DFT results

compound, space group, theory, theoretical minimum direct energy gap [eV]
TaMo2O6, P42/mnm, HSE06, 1.18